Computed values

## magnesium thallium tin arsenide (Mg$_{2}$TlSn$_{2}$As$_{5}$) (P1), Ge atom occupying a Tl lattice site
derived from HSE06, and from a hydrogen-like model (on r2SCAN+rVV10's band mass), and from the study of a defect (r2SCAN+rVV10, against HSE06's band edges) results
formation energy of ionised Ge at the conduction-band bottom: -0.63 eV